{"compound": "HfTi2Nb2N5", "space_group": "R3m, No. 160", "method": "MACE-MPA-0 (machine-learned potential)", "elastic stiffness coefficient c44 [GPa]": 166.8, "ν_VRH": 0.310, "longitudinal wave speed cL in a polycrystal [km/s]": 7.312, "polycrystalline shear wave velocity [km/s]": 3.840, "Debye characteristic temperature from elastic data [K]": 583.0}
{"compound": "CdZn3Te4", "space_group": "P3m1, No. 156", "system": "under biaxial strain of -2.4% in the (0001) plane", "method": "DFT (LDA)", "CBM effective mass [m_0]": 0.07}
{"compound": "PdNiSi2", "space_group": "Pmn21", "system": "+2% biaxial strain in the (010) plane, other dimensions held", "method": "DFT (LDA)", "calculated E_gap [eV]": 0.00}
{"compound": "InGaO3", "space_group": "R3c, No. 161", "method": "PET-OMAD-S (machine-learned potential)", "wavenumber of the lowest-lying optical phonon at the Brillouin zone centre (negative if imaginary) [1/cm]": 133.3}
{"compound": "Al5PAs3Sb", "space_group": "Cm, No. 8", "method": "revPBE", "remark": "doubtful: it includes the strain energy of another functional's geometry", "formation enthalpy [eV/atom]": -0.43}
{"compound": "GeSi3O8", "space_group": "C2", "method": "RPBE", "remark": "doubtful: it includes the strain energy of another functional's geometry", "formation enthalpy [eV/atom]": -2.34}
{"compound": "Lu3InN4", "space_group": "C2/c, No. 15", "method": "PET-MAD-S 1.6 (machine-learned potential)", "GH [GPa]": 124.8, "Hill-averaged Young's modulus [GPa]": 299.4, "Γ-point frequency of the computational cell's topmost phonon branch [1/cm]": 590.3, "ΔE relative to the C2/m ordered structure (42% unlike pairs) [meV/atom]": 0.433}
{"compound": "SnSe", "system": "sheet, -1% biaxial strain in its plane", "method": "HSE03", "remark": "doubtful: the k-points may have missed a band edge, or a crossing of bands", "calculated E_gap [eV]": 1.01}
{"compound": "CsLaNi4As4", "space_group": "C2/m, No. 12", "method": "MACE-MPA-0 (machine-learned potential)", "remark": "without LO-TO splitting", "highest-frequency Γ mode without LO–TO splitting [1/cm]": 231}
{"compound": "Hg2SSe", "space_group": "R-3m, No. 166", "method": "DFT-PBE", "D(E) averaged from about 0.2 eV below to about 0.2 eV above EF [states/eV per atom]": 0.527, "mean Fermi velocity ⟨vF⟩ [10⁵ m/s]": 4.815}
{"compound": "Ta4WC5", "space_group": "I4/m, No. 87", "system": "uniaxial [001] strain of +3%", "method": "LDA (VWN)", "calculated E_gap [eV]": 0.00}
{"compound": "MgCo6Si4Ge2", "space_group": "P3m1, No. 156", "system": "under biaxial strain of -1% in the (0001) plane", "method": "DFT-PBEsol", "D(E) averaged from about 0.4 eV below to about 0.4 eV above EF [states/eV per atom]": 0.511, "E(ε) − E(0) [meV/atom]": 3.344, "average in-plane stress (σxx + σyy)/2 (tensile > 0) [GPa]": -4.323}